{"compound": "amorphous InGaZnO4", "system": "Ga atom (bonded to 4 O; 2.81 Å from the defect) at interstitial H (charge +1; as a hydroxyl; nearest metals In at 2.4 Å, In at 2.7 Å, Zn at 2.8 Å, Ga at 2.8 Å and In at 2.9 Å)", "method": "r2SCAN", "remark": "not checked against measurements; a learned potential made the glass; without the cell's charged background, about 0.2 eV higher per unit of positive charge; with the core hole its sign may differ", "initial-state ΔBE(Ga 1s) vs. the Ga mean in the defect-free film [eV]": 0.12, "initial-state ΔBE(Ga 1s) vs. the same atom without the defect [eV]": 0.03}